Simulation summary

a parallel bilayer of CdI2-type PbCl2 in AbC BcA stacking, sites lettered from the bottom, anions in capitals / optB86b-vdW (remark: not checked against measurements) / theoretical bandgap energy 3.06 eV
dissociation of adsorbed Si2H6 into 2 adsorbed SiH3 on Mo(321) with 3.0 preadsorbed (CH3)3CN per nm², 1.67 nm² surface supercell / harmonic transition-state theory on rev-vdW-DF2 (remark: this method missed its lab check on clean surfaces' barriers; the layer has a lower arrangement that the search missed; the layer rearranges into a higher form than its reference, and a lower one may exist; the search may have missed a lower arrangement of the layer; the path may rise further; only an estimate, as no saddle converged; may be too fast, as any rise to the separated fragments isn't counted; further bonds break past the saddle) / log10 kb (s⁻¹ per site, unit coverages) at 300 °C -17.4
lone yttrium atom on a free-standing one-layer 1H-MoSe2 membrane with a small pore of two neighbouring missing Se columns / HSE06+rVV10 on r²SCAN+rVV10 geometries (remark: the same calculation in r2SCAN+rVV10 missed its lab check) / depth of the deepest binding site below the free-atom energy (positive if bound) 6.52 eV / ΔE_min (ref. adatom on pristine sheet) -4.44 eV
aqueous cleavage of the Si-Sb bond of SiH2(OH)-SbH2 (a cluster model of antimony-doped silicon) by HF2⁻ with NH4⁺, 1 M pre-complexed etchant, +3 explicit H2O, associative route / ωB97M-V/C-PCM//B3LYP-D4 (remark: this method missed its lab check; in ωB97M-V/SMD it lies below a neighboring minimum, so is no barrier from that side) / Gibbs free energy of TS3 (H transfer) relative to the separated reactants at 25 °C 19.2 kJ mol⁻¹
rhombohedral YOF (space group R-3m), interstitial Pt / HSE / nearest-neighbor Pt-O distance (charge state +4) 2.04 Å / nearest-neighbor Pt-O distance (charge state +2) 2.05 Å / nearest-neighbor Pt-O distance (charge state 0) 2.05 Å
monoclinic HfO2 (space group P21/c), Lu on Hf's site next to Nb on Hf's site, charge -1, spin 1/2, about C1 symmetry, nucleus: Hf with 7 O at 2.01 to 2.27 Å, 3.4 Å from the atom with the most spin / PBEsol on HSE06 geometries (remark: hardly checked against measurements for such a metal; the isotropic part lacks core polarization) / A_iso(¹⁷⁷Hf) 5.11 MHz / ¹⁷⁷Hf anisotropic hyperfine parameter b (A∥ = a + 2b) 0.61 MHz
a-InGaZnO4 (low density, 4.75 g/cc), metal atom (of those within 4 Å) whose 1s level changes most at interstitial H (charge +1) / LAK ΔSCF on r²SCAN geometries (remark: not checked against measurements; a learned potential made the glass; some sites aren't minima in HSE06; some sites include a lasting rearrangement of the glass) / 1σ spread of the Zn 2p core-level binding-energy shift over 12 sites where that atom is Zn 0.31 eV
pristine GaN(10-10), Cl atom (bonded to Cl, and to Ga of the surface) of intact adsorbed Cl2, adsorbed at an areal density of 1.01/nm² / PBEsol ΔSCF on r²SCAN+rVV10 geometries (remark: its lab check passed, but had no case like this; at best metastable, as a reacted form is lower; less sure, as electrons probably drifted into a level that the hole pulls down) / Cl 2p3/2 BE (vs. E_vac of the adsorbate-free surface, one-point calibration to experiment) 204.71 eV
aqueous conversion of [Ge(C6H5O3)(OH)3(H2O)] (distorted octahedral, singlet, ligand bound by 1 carbonyl O and 1 phenolic O) to [Ge(C6H5O3)(OH)3] (trigonal bipyramidal, singlet, ligand bound by 1 carbonyl O and 1 phenolic O), balanced by liquid water; ligand, in any protonation state: maltolate / r²SCAN-D4/SMD//B3LYP-D4 with no outer waters (remark: not checked against measurements) / ΔG⦵ at 25 °C -14.5 kJ mol⁻¹
amorphous SiO2 presenting 1.4 free OH per nm², ligand transfer O* + CF4 → O-CF3* + F*, which hands F to a top Si atom (originally bonded to 4 O), surface unit cell of 1.45 nm² / r²SCAN+rVV10 (remark: not checked against measurements; one patch of a glass that a learned potential made; the site is in a strained three-membered ring; the surface is metastable, as it has a lower form) / adsorption energy before reaction (negative if bound) -0.33 eV / energy of the product relative to the separated reactants -1.05 eV / ΔE_rxn (separated reactants → product, most favourable site found) -2.08 eV
bare Rh(111) slab, C atom (bonded to 3 H and S) of intact adsorbed MeSH, adsorbed at an areal density of 1.01/nm² / r²SCAN+rVV10 (remark: at best metastable, as a reacted form is lower) / bond distance R(C–H) 1.09 Å / bond distance R(C–S) 1.82 Å / height relative to the topmost heavy atom of the surface before adsorption 3.2 Å
monoclinic HfO2(001) on amorphous SiO2, O atom (bonded to 1 Si at 1.67 Å and 2 Hf at 2.12 to 2.31 Å; 5.3 Å from the defect's centre; 0.5 Å into the monoclinic HfO2 from the interface) at an O vacancy (charge 0; 1.9 Å into the amorphous SiO2 from the interface) in a stack / PBEsol ΔSCF on HSE06 geometries (remark: atoms' shifts narrowly missed their lab check; one small model of the interface) / O 1s binding energy shift with respect to the average peak position within the monoclinic HfO2 without the defect 0.89 eV / O 1s ΔBE, initial-state part (ref. mean line inside defect-free m-HfO2) 0.32 eV / O 1s core-level shift due to final-state effects, taking as reference the mean line inside the defect-free monoclinic HfO2 layer 0.57 eV